titanium indium antimonide Ti10In3Sb3 (P-62m) by DFT-r2SCAN → electrons per atom (filled shells, Ti 3d) 3.0, band centre from the Fermi level (filled shells, Ti 3d) -1.39 eV, electrons per atom (filled shells, In 5s) 1.2, band centre from the Fermi level (filled shells, In 5s) -6.15 eV, electrons per atom (filled shells, In 5p) 2.7, band centre from the Fermi level (filled shells, In 5p) -2.42 eV
Mn4NiAuN2 (P-6m2) by DFT-r2SCAN → electrons per atom (filled shells, N 2p) 4.4, band centre from the Fermi level (filled shells, N 2p) -5.46 eV
Hf2TiNi4As4 (Pm) by DFT-r2SCAN → electrons per atom (filled shells, Hf 5d) 3.2, band centre from the Fermi level (filled shells, Hf 5d) -3.37 eV, electrons per atom (filled shells, Ti 3d) 2.9, band centre from the Fermi level (filled shells, Ti 3d) -2.36 eV, electrons per atom (filled shells, Ni 3d) 8.9, band centre from the Fermi level (filled shells, Ni 3d) -2.35 eV
hafnium zirconium palladium arsenide Hf2ZrPd4As4 (Pm) by DFT-r2SCAN → electrons per atom (filled shells, Hf 5d) 3.0, band centre from the Fermi level (filled shells, Hf 5d) -3.24 eV, electrons per atom (filled shells, Zr 4d) 3.0, band centre from the Fermi level (filled shells, Zr 4d) -3.01 eV, electrons per atom (filled shells, Pd 4d) 9.2, band centre from the Fermi level (filled shells, Pd 4d) -3.75 eV